Nb (Im-3m): calculated and measured properties

### Shear modulus
| source | value | notes |
|---|---|---|
| vdW-DF3-opt2 | 24.9 GPa | calculated |
| revPBE+D3 | 32.4 GPa | calculated |
| rVV10 | 34.8 GPa | calculated |
| WC | 27.62 GPa | calculated |
| GGA-PBE | 27.62 GPa | calculated |
| GGA-PBEsol | 30.44 GPa | calculated |
| PW91 | 22.11 GPa | calculated |
| DFT-LDA | 23.2 GPa | calculated |
| GFN1-xTB (tight binding) | 35.59 GPa | calculated |
| ADP (force field) | 52.36 GPa | calculated |
| r2SCAN+D4 | 24.5 GPa | calculated |
| MS2 | 22.55 GPa | calculated |
| rev-vdW-DF2 | 23.8 GPa | calculated |
| r²SCAN | 24 GPa | calculated |
| expt. | 37.5 GPa | bcc |

### Density
| source | value | notes |
|---|---|---|
| r²SCAN | 8.57 g/cm³ | calculated |
| r2SCAN+rVV10 | 8.64 g/cm³ | calculated |
| DFT-LDA | 9.018 g/cm³ | calculated |
| GGA-PBE | 8.532 g/cm³ | calculated |
| GGA-PBEsol | 8.834 g/cm³ | calculated |
| expt. | 8.57 g/cm³ | bc cubic, 293 K |
| expt. | 8.55 g/cm³ | cubic |

### Thermal expansion at 300 K
| source | value | notes |
|---|---|---|
| GGA-PBE | 7.617 10⁻⁶/K | calculated |
| GGA-PBEsol | 7.175 10⁻⁶/K | calculated |
| r²SCAN | 8.1 10⁻⁶/K | calculated |
| DFT-LDA | 6.929 10⁻⁶/K | calculated |
| PET-OMAD-S (machine-learned potential) | 8.308 10⁻⁶/K | calculated |
| expt. | 7 10⁻⁶/K | at STP |
| expt. | 7.1 10⁻⁶/K | bcc, 291 to 373 K, 99.92% pure |
| expt. | 7.31 10⁻⁶/K | bcc, 291 to 573 K |

### Plasma energy
| source | value | notes |
|---|---|---|
| r²SCAN | 9.27 eV | calculated |
| PBE+SOC | 8.999 eV | calculated |
| revPBE | 8.945 eV | calculated |
| revTPSS | 9.276 eV | calculated |
| AM05 | 9.413 eV | calculated |
| WC | 9.386 eV | calculated |
| optB86b-vdW | 9.371 eV | calculated |
| SCAN | 9.233 eV | calculated |
| DFT-LDA | 9.523 eV | calculated |
| GGA-PBE | 9.1 eV | calculated |
| rev-vdW-DF2 | 9.165 eV | calculated |
| BLYP | 8.889 eV | calculated |
| PW91 | 9.411 eV | calculated |
| GGA-PBEsol | 9.417 eV | calculated |
| expt. | 7.91 eV | from infrared Drude fit, optical |
| expt. | 7.21 eV | from infrared Drude fit, optical |

### Band gap
| source | value | notes |
|---|---|---|
| GGA-PBEsol | 0.00 eV | calculated |
| WC | 0.00 eV | calculated |
| PW91 | 0.00 eV | calculated |
| TM | 0.00 eV | calculated |
| optB86b-vdW | 0.00 eV | calculated |
| OFR2 | 0.00 eV | calculated |
| RPBE | 0.00 eV | calculated |
| GGA-PBE | 0.00 eV | calculated |
| TPSS | 0.00 eV | calculated |
| AM05 | 0.00 eV | calculated |
| GW (G0W0@PBEsol) | 0.00 eV | calculated |
| HSE | 0.00 eV | calculated |
| r²SCAN | 0.00 eV | calculated |
| rev-vdW-DF2 | 0.00 eV | calculated |
| expt. | 0 eV | a metal, no gap |